PBE run on LaPdPb (P-62m) finished: formation energy from the elements = -0.76 eV atom⁻¹
r2SCAN+rVV10 run on AgZnVS4 (I-4) finished: formation energy from the elements = -0.66 eV atom⁻¹
r2SCAN+rVV10 run on CmWO3N (P-1) finished: formation energy from the elements = -2.49 eV atom⁻¹
PBE run on Ni5P (P4/mcc) finished: formation energy from the elements = -0.06 eV atom⁻¹
PBE run on TaW2Co3P3 (Amm2) finished: formation energy from the elements = -0.55 eV atom⁻¹
r2SCAN+D4 run on Hg3AsSe4I (P63mc) finished: formation energy from the elements = -0.13 eV atom⁻¹
r²SCAN run on Sr2TaMoO6 (P21/m) finished: formation energy from the elements = -2.97 eV atom⁻¹
r²SCAN run on YPd (Cmcm) finished: formation energy from the elements = -0.92 eV atom⁻¹; vs measured: YPd (phase not stated): formation enthalpy = -190 kJ/mol (298 K, high temperature calorimetry)
PBE run on HoOs2B2 (Fddd) finished: formation energy from the elements = -0.46 eV atom⁻¹
r2SCAN+U run on Li2NiMnO4 (P2) finished: formation energy from the elements = -1.92 eV atom⁻¹
PBE run on Heusler LiNi2Ge finished: formation energy from the elements = -0.36 eV atom⁻¹
PBE run on Rh3Sn2 (P-6m2) finished: formation energy from the elements = -0.27 eV atom⁻¹
r²SCAN run on LiCuGe (P-4m2) finished: formation energy from the elements = -0.22 eV atom⁻¹
PBE run on Fe2CoNi (I4/mmm) finished: formation energy from the elements = -0.01 eV atom⁻¹
r2SCAN+D4 run on (ClO2)ClO4 (Cc) finished: formation energy from the elements = 0.13 eV atom⁻¹
r²SCAN run on Mn3NiSi4 (R3), spin-unpolarized finished: formation energy from the elements = -0.28 eV atom⁻¹
r²SCAN run on Y3O3N (Pm-3m) finished: formation energy from the elements = -3.03 eV atom⁻¹
PBE run on Cs2AgMoCl6 (Fm-3m) finished: formation energy from the elements = -1.31 eV atom⁻¹
r²SCAN run on Li4CaAs2 (P63/mmc) finished: formation energy from the elements = -0.95 eV atom⁻¹
r²SCAN run on CaLaF5 (I41md) finished: formation energy from the elements = -4.32 eV atom⁻¹
r²SCAN run on AgTe (Pmmn) finished: formation energy from the elements = -0.04 eV atom⁻¹
r²SCAN run on CsB2F7 (C2) finished: formation energy from the elements = -3.14 eV atom⁻¹
r²SCAN run on MnVS2 (R-3m) finished: formation energy from the elements = -1.15 eV atom⁻¹
r2SCAN+U run on Rb2ZnCrF6 (P4/mmm) finished: formation energy from the elements = -2.84 eV atom⁻¹